Calculated properties

With r2SCAN+rVV10, we obtain for Li2TlI2Br in P-4m2 an occupied Br 4p band center relative to the valence band maximum of -2.32 eV.
With r2SCAN+rVV10, we obtain for TlSrCuCl4 in P21/m an occupied Cl 3p band center relative to the valence band maximum of -3.71 eV.
Calculations on Mg2In2SeS4 in P-3m1 with r2SCAN+rVV10 yield an occupied S 3p band center relative to the valence band maximum of -2.98 eV.
Calculations on Fe2SnCl8 in C2/m with r2SCAN+U+rVV10 yield an occupied Cl 3p band center relative to the valence band maximum of -2.30 eV.
With r2SCAN+rVV10, we obtain for Rb2LiBiCl6 in Fm-3m an occupied Cl 3p band center relative to the valence band maximum of -1.73 eV.
Calculations on Cs3RbW2S8 in P-3m1 with r2SCAN+rVV10 yield an occupied S 3p band center relative to the valence band maximum of -1.58 eV.
Calculations on Rb2CaPbCl6 in P21/c with r2SCAN+rVV10 yield an occupied Cl 3p band center relative to the valence band maximum of -1.49 eV.
Calculations on TlZnAsSe3 in P21/m with r2SCAN+rVV10 yield an occupied As 4s band center relative to the valence band maximum of -9.97 eV, an As 4p PDOS per atom integrated over occupied states of 2.7, a Se 4p PDOS per atom integrated over occupied states of 4.6 and an occupied Se 4p band center relative to the valence band maximum of -2.41 eV.
Calculations on Cs2CuNbS4 in Fddd with r2SCAN+rVV10 yield an occupied S 3p band center relative to the valence band maximum of -2.54 eV.
Calculations on K2NaInP2 in Ibam with r2SCAN+rVV10 yield an occupied P 3p band center relative to the valence band maximum of -1.26 eV.
Calculations on Cs2Th2S5 in Cmce with r2SCAN+rVV10 yield an occupied S 3p band center relative to the valence band maximum of -1.80 eV.
With r2SCAN+rVV10, we obtain for Tl4Pd3Cl10 in I-42d an occupied Cl 3p band center relative to the valence band maximum of -2.70 eV.
With r2SCAN+rVV10, we obtain for Cs2Pb3HgBr8 in R3m an occupied Hg 5d band center relative to the valence band maximum of -4.19 eV, a Br 4p PDOS per atom integrated over occupied states of 5.5 and an occupied Br 4p band center relative to the valence band maximum of -1.91 eV.
Calculations on Cs2HgB9Se9 in P-1 with r2SCAN meta-GGA yield an occupied Se 4p band center relative to the valence band maximum of -2.29 eV.
With r2SCAN+rVV10, we obtain for Ag4SnBr6 in Cm an occupied Br 4p band center relative to the valence band maximum of -3.52 eV.
Calculations on NaAgSnSe3 in P21/m with r2SCAN+rVV10 yield an occupied Se 4p band center relative to the valence band maximum of -2.58 eV.
Calculations on C12H22IPSi in P21 with r2SCAN+rVV10 yield an occupied I 5p band center relative to the valence band maximum of -0.08 eV.
With r2SCAN+rVV10, we obtain for Tl3Er2TmS6 in C2/m an occupied S 3p band center relative to the valence band maximum of -2.69 eV.
With r2SCAN+rVV10, we obtain for CsAg2TiCl8 in P-1 an occupied Cl 3p band center relative to the valence band maximum of -2.71 eV.
With r2SCAN+rVV10, we obtain for NiC8H12S4 in P-1 an occupied S 3p band center relative to the valence band maximum of -3.49 eV.
With r2SCAN+rVV10, we obtain for Ga2Te2Se in Cc an occupied Te 5p band center relative to the valence band maximum of -2.82 eV, a Se 4p PDOS per atom integrated over occupied states of 4.4 and an occupied Se 4p band center relative to the valence band maximum of -3.69 eV.
Calculations on Cs2RbAlCl6 in Fm-3m with r2SCAN+rVV10 yield an occupied Cl 3p band center relative to the valence band maximum of -1.22 eV.
Calculations on RaGdAgSe3 in Cmcm with r2SCAN+rVV10 yield an occupied Se 4p band center relative to the valence band maximum of -2.12 eV.
Calculations on Cs2NaInP2 in Ibam with r2SCAN+rVV10 yield an occupied P 3p band center relative to the valence band maximum of -1.25 eV.